DFT results

Within DFT (r2SCAN), trigonal Mn2PbF6 [P-31m] (remark: doubtful) is found to have a hole mass (harmonic mean over directions) of 3.165 m_e.
rhombohedral Co3Mn [R-3m] was studied in DFT (r2SCAN), where its volume equals 11.7 Å³/atom.
tetragonal LiBSe2 [I-42d] (-1.5% uniaxial strain along [001], other dimensions held) was studied in DFT-LDA, where its hole mass (harmonic mean over directions) equals 0.353 m_e, its median energy of the optical transitions equals 5.837 eV, its energy relative to the unstrained cell equals 0.992 meV/atom and its uniaxial stress, positive in tension equals -1.065 GPa.
Within rev-vdW-DF2, Ga4Al4TeSe7 [P3m1] (-1.5% biaxial strain in the (0001) plane) is found to have a mean electron effective mass of 0.53 m_e.
monoclinic ordered ZnS0.75Te0.125Se0.125 [Pm] was studied in PET-OMAD-S (machine-learned potential), where its lowest optical phonon at the zone centre (negative if imaginary) equals 41.04 cm⁻¹.
L12 Al3Pu (+1.5% biaxial strain in the (001) plane) was studied in DFT (r2SCAN), where its density of states within about 0.4 eV of the Fermi level equals 0.942 states/eV per atom, its largest spin moment on one atom equals 5.152 μB, its energy relative to the unstrained cell equals 1.134 meV/atom and its mean in-plane stress, positive in tension equals 2.031 GPa.
Within DFT (PBEsol), hexagonal Bi2Si3O9 [P6_3/m] (+2.4% uniaxial strain along [1-100]) is found to have a hole mass (harmonic mean over directions) of 2.071 m_e, an energy relative to the unstrained cell of 2.592 meV/atom and a uniaxial stress, positive in tension of 2.724 GPa.
cubic GaCr [Pm-3m] (+0.8% uniaxial strain along [111]) was studied in MS0, where its density of states within about 0.4 eV of the Fermi level equals 0.435 states/eV per atom and its largest spin moment on one atom equals 3.451 μB.
Within DFT (PBEsol), tetragonal AlIn2Mn5 [I4/mmm] is found to have an elastic constant C13 of 109.0 GPa, an elastic constant C33 of 183.7 GPa, an elastic constant C44 of 96.57 GPa, a largest spin moment on one atom of 2.307 μB, a Poisson's ratio (Hill average) of 0.292 and a longitudinal speed of sound in a polycrystal of 5.406 km/s.
tetragonal TiRb2ClBr5 [I4mm] was studied in DFT (PBEsol), where its volume equals 30.6 Å³/atom.
Within DFT (PBEsol), Sr2CdPd4Sb3 [P-4m2] is found to have a volume of 22.5 Å³/atom.
Within AM05, Mn2Pd3Ni [C2/m] (-2.4% uniaxial strain along [010], other dimensions held) is found to have a net magnetic moment of 1.52 μB/atom.
Within HSE12, monoclinic PtSnVSe6 [Cm] (spins alternating (110) planes) is found to have a net magnetic moment of 0.00 μB/atom.
monoclinic Pt3SnTe8 [C2/m] was studied in optB88-vdW, where its volume equals 28.5 Å³/atom.
TiAu2Al [P4/mmm] was studied in PBEsol+SOC, where its net magnetic moment equals 0.24 μB/atom.
trigonal Hf3Sn3C4Ge2 [P3m1] (at 1 GPa) was studied in hybrid DFT (HSE06), where its theoretical band gap equals 0.00 eV.
Within r2SCAN+D3(BJ), Ni2In-type CaH2 (started as Cmcm) is found to have a median energy of the optical transitions of 5.802 eV and an energy relative to the P63/mmc structure of 0.00 meV/atom.
Within DFT (r2SCAN), monoclinic Pd4Pt3Co [C2/m] is found to have a volume of 14.7 Å³/atom.
monoclinic Si2HCl5 [P2_1/c] was studied in PET-MAD-S 1.6+D3(BJ) (machine-learned potential), where its lowest optical phonon at the zone centre (negative if imaginary) equals 21.64 cm⁻¹.
Within DFT (r2SCAN), trigonal Pb2CaTe3 [P-3m1] is found to have an elastic Debye temperature of 195.2 K.
Within DFT (r2SCAN), rhombohedral CuKC2N2 [R-3m] is found to have a mean electron effective mass of 0.92 m_e.
TiWCSi [R3m] (-2.4% biaxial strain in the (0001) plane) was studied in hybrid DFT (HSE06), where its density of states within about 0.2 eV of the Fermi level equals 0.641 states/eV per atom and its mean Fermi velocity equals 4.610 10⁵ m/s.
cubic SnH4 [I-43m] was studied in SCAN+rVV10, where its volume equals 15.7 Å³/atom.
Within DFT (PBEsol), orthorhombic AlHfGe [Cmcm] is found to have a formation energy of -0.50 eV/atom.